DFT results

Within MACE-MPA-0+D3(BJ) (machine-learned potential), ordered Ba0.5Ca0.5Cu2O2 (No. 119) is found to have a formation energy of -1.43 eV per atom.